NbMnB4 [Pmmm] by r2SCAN → calculated band gap 0.00 eV
trigonal NbTaTiC3 [P3m1, #156] by optB88-vdW → calculated band gap 0.00 eV
orthorhombic AlGaBaTe4 [I222, #23] by HSE06@PBE → calculated band gap 1.49 eV
In2GeSiO7 [Cm], +2.25% shear strain between [001] and [010] by rSCAN → calculated band gap 3.16 eV
tetragonal HfZrO4 (HZO) [I-4m2, #119] by PBE → calculated band gap 4.12 eV
monoclinic GeSi3O8 [C2/m, #12], (001)-plane biaxial strain: +2.4%, cell clamped out of plane by PBE → calculated band gap 2.91 eV
HfTiS4 [P-4m2], at 8 GPa by PBE → calculated band gap 0.26 eV
orthorhombic MnLi2O2 [Immm, #71] by BLYP (remark: not the ground state) → calculated band gap 0.00 eV